crystal	case	functional	result
[CrCl(H2O)4]+ in water	square pyramidal, quintet	B3LYP-D4/C-PCM with 12 explicit outer waters	average Cr–Cl bond length 2.437 Å; average chromium–water bond length 2.136 Å; no. of H-bonds donated to outer H₂O 8; number of hydrogen bonds donated to the solute by outer-shell water molecules 4
[CrO3Cl]⁻ dissolved in water	tetrahedral, singlet	B3LYP-D4/C-PCM with 12 explicit outer waters	average Cr–Cl bond length 2.190 Å; average Cr–O distance to the oxo ligands 1.597 Å; no. of H-bonds donated to outer H₂O 0.00; number of hydrogen bonds donated to the solute by outer-shell water molecules 5